First-principles data

Formula	Space group	Case	Method	Remark	Result
AgZn3GaS5	P1	Ag on the Zn site (Ag_Zn), Wyckoff position 1a (0.01, 0.79, 0.41)	r2SCAN with HSE06 band edges	further charges may be stable	E(0/-) - E_VBM 0.66 eV; E_CBM - E(0/-) 2.19 eV
Cs2HfF6	P-3m1	native F interstitial (F_i)	r2SCAN with HSE06 band edges	further charges may be stable	FWHM at 300 K of the luminescence from electron capture by a centre of charge 0 0.98 eV